According to r²SCAN, Al6Zr3HfSc2 (P1) has a mean atomic volume of 19.1 A^3/atom.
According to vdW-DF3-opt2, TaNb11 (Cmmm) has a mean atomic volume of 17.8 A^3/atom.